DFT results

Crystal & Space group & Case & Theory & Remark & Result \\
\hline
InGaZnO$_{4}$ in the amorphous phase & - & O atom (bonded to 2 In and 1 Ga; 2.97 Å from the defect) at an O vacancy holding one H (charge -1; as H on metal; the missing O was bonded to 1 In and 2 Ga; nearest metals Ga at 1.7 Å, Ga at 1.8 Å, In at 2.4 Å, Zn at 2.8 Å and Zn at 3.2 Å) & LAK on r2SCAN geometries & such values missed their lab check; a learned potential made the glass; metals trap two of the electrons, and in HSE06 such forms are almost never as stable as charge +1 & electric quadrupole coupling constant C_Q of the O-17 nucleus 3.97 MHz \\
P diffusion along the coincident-site Cu(111)/TaN(0001) heterointerface (Ta-terminated, WC-type TaN) & - & surface cell ratio 4:3, misorientation 30°, ε1 = -0.6% and ε2 = -0.6% in TaN & RPBE & the same calculation in r2SCAN missed its lab check; an idealized interface; may depend on the cell's width & diffusion barrier of the P interstitial or interstitialcy along [$\bar{1}$01] 0.86 eV; diffusion barrier of the P interstitial or interstitialcy along [1$\bar{2}$1] 0.86 eV \\
amorphous In-Ga-Zn oxide (In:Ga:Zn = 10:1:1) & - & Zn atom (bonded to 4 O; 2.91 Å from the defect) at interstitial H (charge -1; as a hydroxyl; nearest metals In at 2.7 Å, In at 2.8 Å, Zn at 2.9 Å, In at 3.2 Å and In at 3.3 Å) & HSE06 on r2SCAN geometries & such values missed their lab check; a learned potential made the glass; it may ionize in a larger cell; metals trap two of the electrons, and in HSE06 such forms are almost never as stable as charge +1 & C_Q(⁶⁷Zn) 17.7 MHz \\
clean MgO(100) & - & intact adsorbed iPrOH, coverage = 0.71/nm2 & r2SCAN on r2SCAN+rVV10 geometries & - & adsorbate-induced vacuum level shift relative to the adsorbate-free surface -0.13 eV \\
SiHCl$_{3}$* → SiCl$_{3}$* + H* on the Si-terminated Mo$_{3}$Si(110) surface with 3.0 CO/nm² preadsorbed & - & surface cell area 1.35 nm² & r2SCAN+rVV10//rev-vdW-DF2 & the same calculation in rev-vdW-DF2 missed its lab check on clean surfaces' barriers; the clean surface's value is doubtful & transition-state destabilization relative to the clean surface, both energies referenced to the gas (positive = less stable) 0.02 eV \\
F-43m phase of ZnSe with Al-for-Zn substitution at 6.25% of the Zn positions (doping level 1.4×10²¹ cm⁻³) & - & neutral dopants on a regular lattice, r2SCAN cell of the dopant-free crystal, SOC off & HSE06 on r2SCAN geometries & not checked against measurements & cell volume times rms matrix element of the dopant potential between conduction states separated by 1.11 Å⁻¹ and lying 1.25 eV from the band edge 18 eV Å³ \\
amorphous In-Zn mixed oxide with a molar In-to-Zn ratio of 5:1 & - & O atom (bonded to 2 In and 1 Zn at 1.92 to 2.09 Å), defect-free, melt-quenched sample 6 & DFT-r2SCAN & such values missed their lab check; a learned potential made the glass & electric quadrupole coupling constant C_Q of the O-17 nucleus 4.67 MHz; EFG asymmetry parameter η 0.22 \\
β-Si$_{3}$N$_{4}$(0001) facet functionalized with F at 6.0/nm² and NH at 6.0/nm² & - & ligand transfer F* + SiCl(CH3)3 → Cl* + SiF(CH3)3, which hands Cl to a top Si atom (originally bonded to 3 N and 1 F), 1.50 nm² surface cell & transition-state theory on HSE06-D3(BJ)//r2SCAN+rVV10 & r2SCAN+rVV10 missed its lab check on barriers & lg(r/s⁻¹) per free surface site at 150 °C, starting from the gas at a pressure of 1 Torr -24.4; lg(r/s⁻¹) per free surface site at 250 °C, starting from the gas at a pressure of 1 Torr -19.8; lg(r/s⁻¹) per free surface site at 350 °C, starting from the gas at a pressure of 1 Torr -16.6; log10(k/s⁻¹) from the adsorbed state at 150 °C -18.4; log10(k/s⁻¹) from the adsorbed state at 250 °C -12.8; log10(k/s⁻¹) from the adsorbed state at 350 °C -9.0 \\
single S atom adsorbed on W(211) & - & - & transition-state theory on r2SCAN+rVV10 with PBEsol's prefactor & this method missed its lab check on barriers; the program warned about an electronic state; the slab's magnetism may be an artefact & hopping rate per path in the easiest direction at 25 °C 6e+07 s⁻¹; hopping rate per path in the easiest direction at 100 °C 6.1e+08 s⁻¹; hopping rate per path in the easiest direction at 250 °C 8.7e+09 s⁻¹; hopping rate per path in the easiest direction at 400 °C 3.8e+10 s⁻¹ \\
GaN(10$\bar{1}$0) passivated with one NH$_{2}$ group on every outermost Ga and one H atom on every outermost N & - & band of the symmetric C-H stretch of CH3 bonded to Si (3 modes per cell) at the reacting site after the step N-H* + SiMe3(NMe2) → N-SiMe3* + HNMe2, cell area 1.0 nm² & DFT-PBEsol & not checked against measurements; another conformer than in r2SCAN+rVV10; the product may have lower forms & I$_{IR}$ per cell (E ⊥ surface) 6.6 km/mol \\
In-Ga-Zn oxide (amorphous, 2:3:1 metal atomic ratio) & - & O atom (bonded to 3 Ga; 3.60 Å from the defect) at interstitial H (charge -1; as a hydroxyl; nearest metals In at 2.3 Å, Ga at 2.5 Å, Ga at 2.6 Å, Ga at 2.7 Å and Zn at 3.0 Å) & DFT-r2SCAN & not checked against measurements; a learned potential made the glass; metals trap two of the electrons, and in HSE06 such forms are almost never as stable as charge +1; includes a lasting rearrangement of the glass; without the cell's charged background, about 0.2 eV higher per unit of positive charge; with the core hole its sign may differ & O 1s XPS binding energy shift (initial-state approximation) referenced to the mean of all O sites in the defect-free film -0.17 eV; initial-state O 1s core-level binding energy shift relative to the same atom in the defect-free structure -0.35 eV \\
gas-phase protolysis Ni(CH2CHCH2)Cp + CH3CH2OH → Ni(CH2CHCH2)(CH3CH2O) + CpH & - & - & r2SCAN-D4//ωB97X-D3(BJ) & the same calculation in ωB97M-V missed its lab check on activation energies; the saddle lies below the separated products & ΔH‡(298 K) relative to separated reactants on the singlet surface 65.4 kJ/mol \\
parallel-aligned van der Waals bilayer of WSi$_{2}$N$_{4}$ with an AbBcBbA bottom layer and a BcCaCcB top layer & - & biaxial strain ε = +4%, site order: bottom to top, uppercase = anion & r2SCAN+rVV10 & not checked against measurements & energy of the valence band top at the Gamma point measured from the vacuum level above -4.717 eV; layer-resolved VBM weight (layer 1, numbered bottom to top) 97 %; layer-resolved VBM weight (layer 2, numbered bottom to top) 3 %; K-valley conduction band edge E$_{c}$ relative to the vacuum level on the upper side -3.603 eV; proportion of the conduction-band-edge state localised in layer 1 from the bottom 0.00 %; proportion of the conduction-band-edge state localised in layer 2 from the bottom 100 % \\
Rh(100) + 20.9 Cl/nm² (adsorbed on the bare surface) & - & reaction Cl(g) → Cl(surface), 1.15 nm² surface cell & RPBE//r2SCAN+rVV10 & r2SCAN+rVV10 missed its lab check; a rebuilt layer, which a real surface needn't reach; r2SCAN+rVV10's magnetism here may be an artefact & mean ΔE$_{rxn}$ from zero up to this coverage -2.02 eV \\
amorphous In-Ga mixed oxide with a molar In-to-Ga ratio of 1:5 & - & O atom (bonded to 3 Ga at 1.84 to 1.91 Å), defect-free, melt-quenched sample 4 & HSE06 on r2SCAN geometries & such values missed their lab check; a learned potential made the glass & electric quadrupole coupling constant C_Q of the O-17 nucleus 6.10 MHz \\
SiH$_{2}$I$_{2}$* ⟶ SiHI$_{2}$* + H* on a 5.1 nm⁻² F-precovered, Si-terminated PtSi(011) surface (b < a < c) & - & surface cell area 1.58 nm² & harmonic transition-state theory on rev-vdW-DF2 & this method missed its lab check on clean surfaces' barriers; any barrier to entering the layer is left out & log10 of the reactive sticking coefficient at 300 °C, neglecting site blocking by the layer -4.8 \\
In-Ga-Zn oxide (amorphous, 1:2:1 metal atomic ratio) & - & Ga atom (bonded to 4 O at 1.83 to 1.86 Å), defect-free, melt-quenched sample 8 & HSE06 on r2SCAN geometries & such values missed their lab check; a learned potential made the glass & C_Q(⁷¹Ga) 10.0 MHz \\
4H-SiC & P63mc & vacancy of Si next to interstitial O, on the quasi-cubic site of Si, net spin 1 μB at charge -1 and 0 μB at charge -2, in a metastable form at charge -1 & DD-r2SCAN & the same atoms are lower as another defect; such values missed their lab check & full width at half maximum of the emission band at 0 K for hole capture at charge -2 0.42 eV \\
polar orthorhombic (Pca21) HfO2 with Y on 6.25% of the cation sites and compensating vacancies on 1.56% of the O sites & - & (001) film at -3% biaxial strain, one quasi-random Hf30Y2O63 cell, uniform polarization reversal with the polar and spacer layers swapping roles & DFT-r2SCAN & not checked against measurements & ferroelectric switching barrier 72.9 meV per formula unit; energy of the polarization-reversed state with respect to the starting state, for a fixed dopant arrangement 25.1 meV per formula unit; switched charge density along c divided by two (P$_{s}$) 56.6 μC/cm² \\
amorphous In-Ga-Zn oxide (In:Ga:Zn = 1:1:2) & - & O atom (bonded to 1 In and 2 Ga; 2.84 Å from the defect) at an O vacancy with one H 2.1 Å away (charge -1; as H on metal; the missing O was bonded to 1 Ga and 3 Zn; the metals nearest to the vacant site are Ga at 1.5 Å, Zn at 1.7 Å, Zn at 1.8 Å, Zn at 2.0 Å and Zn at 3.3 Å) & LAK on r2SCAN geometries & such values missed their lab check; a learned potential made the glass; it may ionize in a larger cell; metals trap two of the electrons, and in HSE06 such forms are almost never as stable as charge +1 & electric quadrupole coupling constant C_Q of the O-17 nucleus 5.30 MHz \\
substitutional P_Si near the interface of Al$_{2}$O$_{3}$ with an Si(001) substrate & - & 3.2 Å deep in Si, interface 1, top Al$_{2}$O$_{3}$/Si(001) interface & TASK & one site in one model; shallow levels aren't counted; includes a wider rearrangement of the stack & stable charge q for E$_{V}$ ≤ E$_{F}$ ≤ E$_{C}$ of Si 1 e \\
Aurivillius-phase SrBi2Ta2O9 & Cmc21 & Au on Bi's site, with the pure elements as reservoirs & DFT-HSE06 & not checked against measurements & energy of defect formation with the Fermi level at the gap centre 3.80 eV; stable charge state q at midgap E$_{F}$ 0.00 e; defect formation energy at the valence band maximum (q = +4) 0.47 eV; defect formation energy at the valence band maximum (q = +3) 0.91 eV; defect formation energy at the valence band maximum (q = +2) 1.86 eV; defect formation energy at the valence band maximum (q = 0) 3.80 eV \\
HfZrO4 & Pc & La on Zr's site next to interstitial H, polar orthorhombic phase, Hf and Zr in alternate (001) planes, charge +1, spin 1/2, about C1 symmetry, nucleus: Hf with 7 O at 2.01 to 2.28 Å, 4.01 Å from the atom with the most spin & PBEsol on HSE06 geometries & a lower, rearranged state exists; the isotropic part lacks core polarization & isotropic component of the ¹⁷⁷Hf hyperfine tensor 9.84 MHz; ¹⁷⁷Hf anisotropic hyperfine parameter b (A∥ = a + 2b) 5.19 MHz \\
monoclinic gallia & - & nearest-neighbor Be$_\text{Ga}$–Ti$_\text{Ga}$ pair, charge +1, spin 1/2, on the Ga site with 4 O at a mean 1.84 Å and the Ga site with 6 O at a mean 2.00 Å, about Cs symmetry, nucleus: Ti with 6 O at 1.87 to 2.10 Å, part of the defect, 3.51 Å from the atom with the most spin & r2SCAN on HSE06 geometries & - & N↑ − N↓ in the atom's Voronoi cell -0.002 electrons \\
amorphous Ga-Zn mixed oxide with a molar Ga-to-Zn ratio of 2:1 & - & Ga atom (bonded to 4 O at 1.82 to 1.90 Å), defect-free, melt-quenched sample 6 & HSE06 on r2SCAN geometries & such values missed their lab check; a learned potential made the glass & C_Q(⁷¹Ga) -16.6 MHz \\
Zn$_{4}$SeS$_{3}$ & P$\bar{4}$3m, no. 215 & C$_\text{i}$, ordered alloy & DFT-r2SCAN & the spin is unsure; a lower state may be missing & C local moment for q = -1 (PAW sphere) 0.40 Bohr magnetons \\
amorphous In-Zn mixed oxide with a molar In-to-Zn ratio of 1:1 & - & O atom (bonded to 2 In and 2 Zn; 3.25 Å from the defect) at interstitial H (charge -1; as a hydroxyl; nearest metals In at 2.6 Å, Zn at 2.6 Å, In at 2.6 Å, In at 2.9 Å and Zn at 2.9 Å) & LAK on r2SCAN geometries & such values missed their lab check; a learned potential made the glass; metals trap two of the electrons, and in HSE06 such forms are almost never as stable as charge +1; includes a lasting rearrangement of the glass & electric quadrupole coupling constant C_Q of the O-17 nucleus -2.56 MHz \\
monocation [Ag(C$_{2}$H$_{3}$N$_{3}$)$_{2}$]⁺ in water solution & - & linear, singlet, ligand bound by 2 ring N, protonated at ring N ×2; ligand, in any protonation state: 1,2,4-triazole & ωB97M-V/SMD//B3LYP-D4 with no outer waters & - & Wiberg bond index (WBI) for Ag–N(ligand ring) 0.28 \\
gas-phase oxidative addition Rh(C2H4)Cp + HBr → RhH(C2H4)CpBr & - & - & PW6B95-D3(BJ)//ωB97X-D3(BJ) & the same calculation in ωB97M-V missed its lab check on transition metals' reaction enthalpies & ΔH$_{r}$(T = 298 K) -150.1 kJ/mol \\
bare Ni(111) facet & - & reaction CoCp(CO)2 → Co(C5H5)(CO)* + CO* (dissociative adsorption), 0.83 nm² surface cell & transition-state theory on r2SCAN+rVV10 & this method missed its lab check on barriers & log10(k/s⁻¹) from the adsorbed state at 100 °C 11.1; log10(k/s⁻¹) from the adsorbed state at 200 °C 11.5; log10(k/s⁻¹) from the adsorbed state at 300 °C 11.7; log10(k/s⁻¹) from the adsorbed state at 400 °C 11.9 \\
IrSi & Pnma & interstitial I, most stable site, I takes a site of Si and pushes that atom out, I next to 6 Ir and 3 Si, host Si displaced off the lattice sites & DFT-r2SCAN & rough, from a coarse k-mesh & V$_{rel}$ 26.3 Å^3 \\
Cu(CF$_{3}$C(O)CC(CF$_{3}$)O)(ads) → Cu(ads) + CF$_{3}$C(O)CC(CF$_{3}$)O(ads) on η2-CuAl(001) (mixed Al/Cu termination, cell axes ordered b < c < a) & - & - & RPBE//rev-vdW-DF2 & an earlier saddle may be higher & activation barrier relative to the adsorbed reactant 0.19 eV \\